CaIr₂Zr (P4/mmm), -4.5% isotropic strain within the (001) plane | HSE06 hybrid DFT | lowest q = 0 optical phonon frequency ν_opt (minus sign if imaginary) 89.76 cm⁻¹